Sc-substituted polar orthorhombic HfO₂ with Sc on 12.5% of cation sites and 3.12% of the O sites vacant to compensate it (0 GPa, Hf₂₈Sc₄O₆₂ quasirandom supercell, single configuration, single domain, 1-axis on the long axis, 3-axis on the polarization vector as defined from cubic fluorite) was studied in r²SCAN+rVV10 (remark: not checked against measurements), where its piezoelectric constant e33 equals -0.97 C/m², its piezoelectric constant e31 equals -0.88 C/m², its piezoelectric constant e32 equals -1.02 C/m², its piezoelectric constant e15 equals -0.07 C/m² and its piezoelectric constant e24 equals 0.59 C/m². Within DFT-r2SCAN, an O atom (neighbours Ga at 1.91 Å (which has 3 O), Zn at 2.11 Å (4 O), In at 2.12 Å (5 O), In at 2.31 Å (6 O); 2.36 Å from the defect) at an O vacancy (charge 0; the missing O was bonded to 1 In, 1 Ga and 1 Zn; nearest metals Ga at 1.4 Å, In at 1.8 Å, Zn at 2.4 Å, Zn at 3.2 Å and Zn at 3.3 Å) in amorphous In-Ga-Zn oxide (In:Ga:Zn = 1:1:2) (remark: not checked against measurements; a learned potential made the glass; with the core hole its sign may differ) is found to have an initial-state O 1s binding-energy shift (relative to its element's mean in the defect-free film) of -0.34 eV and an initial-state O 1s binding-energy shift (relative to the same atom without the defect) of 0.38 eV. amorphous gallium zinc oxide (Ga:Zn = 1:2 in atomic ratio) with interstitial hydrogen (simulation cell of 156 atoms, sample ID 6, Fermi level at the conduction band bottom, energies vs. ½H₂) was studied in HSE06 (relaxed in HSE06) (remark: a learned potential made the glass; the activation energy is too high, to judge by measurements; a lower path may be missing), where its lowest formation energy plus long-range migration barrier (charge +1) equals 0.82 eV. a shorted capacitor of polar (Pca21) Hf0.5Zr0.5O2 (001) between Si-ended CoSi2(001) electrodes (8 cation planes thick, ordered alloy, fluorite-type CoSi2 strained to fit the film, abrupt single-domain model, polarization counted from cubic fluorite, with 1 O removed for each outermost cation at its top interface, polarized toward the top interface) was studied in RPBE on r²SCAN+rVV10 geometries (remark: not checked against measurements; the electrode is strained by up to 5.1%), where its out-of-plane electric field in the film (negative if it opposes the polarization) equals -4.5 MV/cm. Within HSE06 at r²SCAN's lattice, a defect pair of a C-on-Al substitution and a Ca-on-Al substitution in α-Al₂O₃ (R3̄c, No. 167) (charge 0, C1 symmetry, local vibrational mode: the 2nd highest of 3) (remark: its lab check passed, but had no case like this) is found to have a harmonic wavenumber of 1405 cm-1. (001)-oriented polar orthorhombic Hf₀.₅Zr₀.₅O₂ (space group Pca2_1) between short-circuited (110)-oriented tungsten electrodes (8 cation planes thick, ordered alloy, bcc W strained to fit the film, abrupt single-domain model, polarization counted from cubic fluorite, with 1/2 O added and 1/2 H added for each outermost cation at its top interface, polarized toward the top interface, planes counted from the interface that the polarization points away from) was studied in r²SCAN+rVV10 (remark: not checked against measurements), where its out-of-plane polar cation-anion offset in cation plane 8 equals 0.30 Å. Within r²SCAN on r²SCAN+rVV10 geometries, a freestanding (011)-oriented ZrO₂ thin film 8 cation layers thick, cut from the ferroelectric orthorhombic Pca2_1 phase (polar axis: c, surface substitution: one O by 2 F, substitutions per face: 2, cell area: 38 Å²) (remark: not checked against measurements; includes the effect of the field from its faces' net charge; it may have no barrier to the lower form; rough, as the bare film leaves this phase; only metastable) is found to have an energy change from the bare film (per O replaced by 2 F, taking up HF and giving off H2O, negative if favorable) of -1.973 eV. B trapped at a vacancy of Ti in TiAl (P4/mmm) was studied in r²SCAN+rVV10 on rescaled r²SCAN geometries (remark: not checked against measurements; run without spin, though r2SCAN would give the crystal moments; it has a very soft mode at the vacancy, so its vibrations are rough), where its log10 of the vacancies per host atom needed to trap half of the B (100 °C) equals -6.7, its log10 of the vacancies per host atom needed to trap half of the B (400 °C) equals -4.5 and its log10 of the vacancies per host atom needed to trap half of the B (800 °C) equals -3.5. Within ωB97M-V//ωB97X-D3(BJ), the gas-phase dissociation GeF4(SMe2)⁺ (in loosely held pieces) → GeF4 + Me2S⁺ (remark: not checked against measurements) is found to have a dissociation energy at 0 K of 0.19 eV. Within r²SCAN + spin-orbit coupling + Boltzmann transport with a constant relaxation time, lithium barium magnesium germanide (Li₂BaMg₂Ge₂) (R3̄m, No. 166) (geometry optimized at the r²SCAN level) (remark: the same calculation in r2SCAN missed its lab check on Hall coefficients for a constant mean free path; its Fermi surface is small, so slight doping could change this greatly) is found to have an ordinary weak-field Hall coefficient at 295 K (negative if electron-like) (field along a) of -156 ×10⁻¹⁰ m³/C, an ordinary weak-field Hall coefficient at 295 K (negative if electron-like) (field along c) of 0.457 ×10⁻¹⁰ m³/C and an ordinary weak-field Hall coefficient at 295 K (negative if electron-like) (averaged over directions) of -104 ×10⁻¹⁰ m³/C. A surface Ge atom (bonded to 3 Si, and to Mo of the adsorbate; level with the adsorbate-free surface's top heavy atom) beside reacted MoO2Cl2 (split into Cl2HMoO (with H from the slab, on Ge) and O (on Si)) on hydrogen-passivated Si₀.₅Ge₀.₅(100)-2×1 surface (one H on each dimer atom) (surface coverage 0.82 nm⁻²) was studied in PBEsol ΔSCF on r²SCAN+rVV10 geometries (remark: its lab check passed, but had no case like this; one random arrangement of the alloy; a 3p hole stands in for the 3d one; other products may be lower), where its core-level Ge 3d5/2 binding energy (from the vacuum level of the adsorbate-free surface, calibrated to one measured line) equals 33.80 eV and its core-level Ge 3d5/2 binding-energy shift (relative to the substrate's own line) equals 0.12 eV. (In, Ta) co-doped monoclinic ZrO₂ (P21/c) with 3.12% In and 3.12% Ta on the cation sites (fully relaxed, single Zr₃₀InTaO₆₄ SQS) was studied in DFT-HSE06 (remark: not checked against measurements), where its theoretical band gap (counting any defect levels) equals 5.16 eV. Within DFT-r2SCAN, an O atom (neighbours Ga at 1.99 Å (which has 5 O), In at 2.07 Å (5 O), In at 2.07 Å (4 O); 3.12 Å from the defect) at an O vacancy holding one H (charge +1; as H on metal; the missing O was bonded to 2 In, 1 Ga and 1 Zn; nearest metals In at 2.0 Å, Zn at 2.2 Å, In at 2.8 Å, Ga at 3.3 Å and Ga at 3.5 Å) in a-InGaZnO₄ (cooling rate 270 K/ps) (remark: not checked against measurements; a learned potential made the glass; includes a lasting rearrangement of the glass; without the cell's charged background, about 0.2 eV higher per unit of positive charge; with the core hole its sign may differ) is found to have an initial-state O 1s binding-energy shift (relative to its element's mean in the defect-free film) of 0.01 eV and an initial-state O 1s binding-energy shift (relative to the same atom without the defect) of -0.46 eV. A defect pair of a Sn-on-Ga substitution and H at an interstitial site in gallium nitride (GaN) (charge 0, Cs symmetry, local vibrational mode: the 3rd highest of 3) was studied in HSE06 at r²SCAN's lattice, where its harmonic wavenumber (72-site cell, one k-point) equals 1190 cm-1. the reaction CH2CNH* → CH2CN* + H* on Si-terminated TaSi2(10-12) was studied in rev-vdW-DF2, where its N-H distance in the transition state (breaking bond) equals 1.52 Å, its magnitude of the transition state's imaginary frequency (rigid slab) equals 1255 cm-1, its net Bader charge on the adsorbate in the transition state equals -2.03 e and its zero-point correction to the forward barrier equals -0.23 eV. Within ωB97M-V//ωB97X-D3(BJ), the gas-phase dissociation AlMe2(NMe3)⁻ → AlMe2⁻ + NMe3 (remark: not checked against measurements) is found to have a dissociation energy at 0 K of 0.26 eV.